Computed values

Ru5Ni3 (Pmm2) (-2.4% biaxial strain in the (001) plane) was studied in DFT (PBEsol), where its longest distance from Ni to its first shell of neighbours equals 2.679 Å and its strain normal to the (001) plane equals 2.220 %. Within PW91, Co3Ru2W (P3m1) is found to have a density of states within about 0.2 eV of the Fermi level of 1.152 states/eV per atom, a spin polarisation near the Fermi level of -1.92 % and a largest spin moment on one atom of 1.240 μB.